First-principles data

unpassivated a-HfO2 slab without adsorbates, reaction Ru(dmbd)(CO)3 → RuC9H10O3* (in which its C bonds to the surface's O; Ru(dmbd)(CO)3 = tricarbonyl(2,3-dimethylbutadiene)ruthenium), in-plane cell area 1.19 nm² by optB88-vdW//r2SCAN+rVV10 (remark: not checked against measurements; one patch of a glass that a learned potential made) => reaction energy (from the separated reactants to the adsorbed products) -1.39 eV